First-principles data

crystal; symmetry; theory; mean density of states in a window of roughly ±0.4 eV centred on EF [states/eV per atom]
orthorhombic rhodium iridium niobium oxide RhIr2NbO8; Imm2; DFT (LDA); 0.344